| Compound | Symmetry | Method | Result |
|---|---|---|---|
| Sc5PTe5 | C2/m, No. 12 | r2SCAN+rVV10 | mean Sc Bader volume 11.8 Å3; mean P Bader volume 30.7 Å3; mean Te Bader volume 38.5 Å3 |
| GaPuO4(OH)2 | P-1 | r2SCAN shifted to the HSE06 gap | refractive index n (λ → ∞) 2.16; ε_inf 4.65; n(589 nm) 2.26; long-wavelength Δn 0.452; optical anisotropy Δn (589 nm) 0.518; Abbe number 12 |
| NdMnGeH | P4/nmm | r2SCAN meta-GGA | net non-4f magnetic moment 0.00 μB per formula unit |
| TiNi15Zn4 | P4/mmm, No. 123 | r2SCAN meta-GGA | unscreened plasma frequency 3.65 eV; vF,rms 3.05 ×10⁵ m/s; product of electrical resistivity ρ and carrier mean free path λ 13.4 ×10⁻¹⁶ Ω m²; minimum plasma frequency 2.49 eV; highest plasma frequency ωp in any direction 4.11 eV; ρλ along the most favorable axis 10.4 ×10⁻¹⁶ Ω m² |